First-principles data

triclinic MnCoB₂O₅ (space group No. 2) was studied in r2SCAN+U, where its NN B–O separation equals 1.35 angstrom, its NN Co–O separation equals 2.05 angstrom and its NN Mn–O separation equals 2.06 angstrom.
Ba4RhS (space group C2/m) was studied in r2SCAN+rVV10, where its cell volume per atom equals 44.8 Å^3/atom.
tetragonal Pt₃MnSc₂Si₄ (space group No. 115) was studied in r²SCAN, where its largest sphere-integrated spin magnetisation equals 3.36 μ_B.
Within r²SCAN, triclinic RuNi₂Se₄ (space group No. 2) is found to have an elastic stiffness C24 of 21.4 GPa, an elastic stiffness C25 of -5.4 GPa, an elastic stiffness C26 of 3.4 GPa, an elastic stiffness C34 of -10.2 GPa, an elastic stiffness C35 of -16.1 GPa and an elastic stiffness C36 of -1.5 GPa.
Within r2SCAN+U, cubic Ni₃Sb₄O₆F₆ (space group No. 217) is found to have a mean Ni Bader volume of 8.5 Å3, a mean Sb Bader volume of 19.8 Å3, a mean O Bader volume of 13.6 Å3 and a mean F Bader volume of 13.3 Å3.
Within r²SCAN, monoclinic KDy(SO₄)₂·H₂O (space group No. 14) is found to have a mean net atomic charge of K from Bader analysis of 0.91 e, a mean net atomic charge of Dy from Bader analysis of 2.35 e, a mean net atomic charge of H from Bader analysis of 0.64 e, a mean net atomic charge of S from Bader analysis of 4.10 e and a mean net atomic charge of O from Bader analysis of -1.41 e.
Within r2SCAN+rVV10, rhombohedral CeKSe₂ (space group No. 166) is found to have a mean K Bader volume of 21.7 Å3, a mean Ce Bader volume of 21.6 Å3 and a mean Se Bader volume of 40.6 Å3.
Within r²SCAN, monoclinic KYSe₂O₈ (space group No. 12) is found to have an electron effective mass mn* (density of states) of 0.65 m_e, an effective DOS Nc (T = 300 K) of 1.3e+19 cm^-3, an energy offset of the second conduction band from the first of 1.14 eV, a hole effective mass of 5.4 m_e, a hole density-of-states effective mass of 9.1 m_e and an effective density of states in the valence band at 300 K of 6.8e+20 cm^-3.